Computed values

C$_{14}$H$_{21}$NO$_{3}$ [P2$_{1}$] by r²SCAN+rVV10 => distance to the next valence band 0.10 eV
Na$_{3}$Y(PO$_{4}$)$_{2}$ [C2/m] by DFT-r2SCAN => distance to the next valence band 0.04 eV
VO(AsO$_{4}$) [Cc] by DFT-r2SCAN => distance to the next valence band 0.14 eV
C$_{5}$H$_{5}$BF$_{3}$NO [P$\bar{1}$] by r²SCAN+rVV10 => distance to the next valence band 0.01 eV
LiSr$_{2}$(CN$_{2}$)Br$_{3}$ [Fd$\bar{3}$m] by DFT-r2SCAN => distance to the next valence band 0.00 eV
K$_{3}$NbTe$_{4}$ (potassium niobium telluride) [I$\bar{4}$3m] by r²SCAN+rVV10 => distance to the next valence band 0.00 eV
K$_{2}$Sr$_{3}$I$_{8}$ (potassium strontium iodide) [C2/m] by r²SCAN+rVV10 => distance to the next valence band 0.00 eV
LiPaSb$_{2}$S$_{6}$ [R3] by r²SCAN+rVV10 => distance to the next valence band 0.06 eV
KMg$_{3}$Pd(AsO$_{4}$)$_{3}$ [C2/c] by DFT-r2SCAN => distance to the next valence band 0.53 eV
Ba(H$_{2}$PO$_{4}$)$_{2}$ [Pccn] by DFT-r2SCAN => distance to the next valence band 0.00 eV
SiCl$_{2}$ [Pnma] by r²SCAN+rVV10 => distance to the next valence band 0.00 eV
MgZrIrIn [F-43m] by DFT-r2SCAN => distance to the next valence band 0.00 eV
Ca$_{4}$SbTe$_{2}$I [I4/mmm] by r²SCAN+rVV10 => distance to the next valence band 0.07 eV
Ba2LaAlTe5 [Cmc21] by r²SCAN+rVV10 => distance to the next valence band 0.00 eV
Bi$_{2}$MgO$_{4}$ (bismuth magnesium oxide) [C2/m] by DFT-r2SCAN => distance to the next valence band 0.07 eV
Sr$_{2}$Cu$_{2}$ZrSe$_{5}$ (strontium copper zirconium selenide) [C2/m] by DFT-r2SCAN => distance to the next valence band 0.00 eV
K$_{2}$NaGaO$_{3}$ (potassium sodium gallium oxide) [Cmme] by DFT-r2SCAN => distance to the next valence band 0.00 eV
Cs$_{2}$La$_{2}$TeS$_{3}$ [P3m1] by r²SCAN+rVV10 => distance to the next valence band 0.00 eV
TlPd2Se3 [P-3m1] by DFT-r2SCAN => distance to the next valence band 0.63 eV
Sr$_{2}$CaMoO$_{6}$ (strontium calcium molybdenum oxide) [Fm$\bar{3}$m] by DFT-r2SCAN => distance to the next valence band 0.00 eV
BaMgSbF7 [P21/c] by DFT-r2SCAN => distance to the next valence band 0.00 eV
ScAsO3 [R3m] by DFT-r2SCAN => distance to the next valence band 0.52 eV
K$_{5}$SbO$_{4}$Br$_{2}$ [Amm2] by r²SCAN+rVV10 => distance to the next valence band 0.60 eV
TlIrBr$_{6}$ (thallium iridium bromide) [C2/m] by r²SCAN+rVV10 => distance to the next valence band 0.18 eV
orthorhombic GaScCa2Se5 [Cmc21, orthorhombic] by DFT-r2SCAN => distance to the next valence band 0.01 eV
CsPrS$_{2}$ (cesium praseodymium sulfide) [R$\bar{3}$m] by r²SCAN+rVV10 => distance to the next valence band 0.00 eV
Rb2BaThSe4 [P2/m] by r²SCAN+rVV10 => distance to the next valence band 0.08 eV
La$_{2}$O$_{2}$(O$_{2}$) [C2/m] by DFT-r2SCAN => distance to the next valence band 0.29 eV
Li$_{2}$TaNbS$_{4}$ (lithium tantalum niobium sulfide) [P$\bar{6}$m2] by DFT-r2SCAN => distance to the next valence band 0.70 eV
CsBeP (cesium beryllium phosphide) [C2/m] by r²SCAN+rVV10 => distance to the next valence band 0.18 eV
La2AgCuO2S2 [P-4m2] by DFT-r2SCAN => distance to the next valence band 0.00 eV
K$_{2}$PmYS$_{4}$ (potassium promethium yttrium sulfide) [P2/m] by r²SCAN+rVV10 => distance to the next valence band 0.00 eV